Simulation summary

Compound & Case & Theory & Remark & Log10 of the prefactor of the reaction from the adsorbed state in s⁻¹ (400 °C) \\
\hline
clean (0001) facet of Ru & reaction MoCl5 → MoCl5* (between the inhibitors) at a full inhibitor layer of acetylacetone (enol) (bound by Hacac → C5H7O2* + ½ H2; 2.5 per nm²), 1.57 nm² periodic slab, gas held at 10 Pa & transition-state theory on r2SCAN+rVV10 & not checked against measurements; from a constrained structure, not a true saddle; the adsorbed precursor is ionized, so this holds only at about one per cell; the inhibitors move aside, over an unknown barrier; the top may be a constrained point on the way into the layer; with estimated vibrations & 11.8 \\